Calculated properties

Crystal, Space group, System, measured, Method, Remark, Result
RbZn₄P₂Bi, R3̄m, -, -, PET-MAD-S 1.6 (machine-learned potential), -, elastic stiffness c44 20.93 GPa; VRH Poisson's ratio 0.264; longitudinal sound speed in the polycrystalline material 3.863 km s⁻¹; transverse sound velocity vt of the polycrystalline aggregate 2.188 km s⁻¹; elastic Debye temperature θD 253.3 K
K₂Na₂OSe, P4mm, "biaxial ε∥ = +1.6%, (100) plane", -, PET-OMat-S (machine-learned potential), -, E_strained − E_unstrained 1.901 meV/atom; direction-averaged in-plane stress σip (positive for tension) 0.767 GPa
VHf₂MoC₄, Pmmm, -, -, MACE-MPA-0 (machine-learned potential), -, Hill shear modulus 182.6 GPa; Hill Young's modulus EH 452.0 GPa; VRH Poisson's ratio 0.238; longitudinal sound speed in the polycrystalline material 7.191 km s⁻¹; transverse sound velocity vt of the polycrystalline aggregate 4.218 km s⁻¹; elastic Debye temperature θD 623.0 K
GaB₂N₂P, I4̄m2, -, -, PBEsol, -, atomic volume 9.5 Å³/atom
rock-salt cadmium oxide, -, -, "density 8.15 g/cm³ (rock-salt), a = 4.695 Å (cubic)", r2SCAN, -, "density 8.184 g/cc; mean nearest-neighbor separation 2.353 Å; cell length a 4.706 Å; ⟨dNN⟩ (Cd site, 6-fold coordination) 2.353 Å"
In₂ZrCl₆, P3̄m1, -, -, HSE06, -, theoretical bandgap 3.47 eV
AlRhPdZn, Imm2, -, -, PBEsol, -, mean density of states in a window of roughly ±0.4 eV centred on EF 0.377 states/eV per atom
Sc₃In₂AlN₆, P3̄m1, -, -, PET-OMAD-S (machine-learned potential), -, atomic volume 11.1 Å³/atom
SrMg₂Lu, P4/mmm, -, -, PBEsol, -, "density 4.372 g/cc; mean nearest-neighbor separation 3.300 Å; cell length a 3.857 Å; length of lattice vector c 7.944 Å; ⟨dNN⟩ (Lu site, 8-fold coordination) 3.218 Å"
LuMnNO, P4/mmm, -, -, PET-OMat-S (machine-learned potential), not the ground state, atomic volume 12.5 Å³/atom
SrRu₂SiP, I4mm, -, -, revTPSS, -, mean density of states in a window of roughly ±0.2 eV centred on EF 0.453 states/eV per atom
Fr₂Na₃Br₄Cl, C2/m, -, -, r2SCAN, -, enthalpy of formation -1.96 eV/atom
TaPtSi, P63mc, -, -, SCAN+rVV10, -, mean density of states in a window of roughly ±0.2 eV centred on EF 0.583 states/eV per atom
Zr₃TiSi₄, Cm, -, -, PET-MAD-S 1.6 (machine-learned potential), -, atomic volume 17.0 Å³/atom
SC16 gallium arsenide, -, uniaxial strain ε = +3% along [001], -, HSE06, -, E_strained − E_unstrained 6.814 meV/atom; tension-positive uniaxial stress 3.465 GPa
La₂Ni₂AsP, P6̄m2, -, -, PBEsol, -, atomic volume 19.2 Å³/atom